First-principles data

At the hybrid DFT (HSE06) level, orthorhombic Ba₃PdSb₂ (Pnma) shows a calculated smallest direct gap of 0.76 eV.